Calculated properties

With DFT-PBEsol, we obtain for monoclinic Ba$_{2}$YInAg$_{2}$S$_{2}$Se$_{4}$ [No. 12] a heat of formation of -1.29 eV/atom.

Calculations on a neutral Ag vacancy defect (v$_{\mathrm{Ag}}$) in tetragonal ScAgTe$_{2}$ [No. 113] (32-atom cell) with DFT-r2SCAN yield an average outward breathing displacement of the defect's nearest neighbours of -0.128 angstrom and a maximum host-atom displacement Δr$_{max}$ of 0.207 angstrom.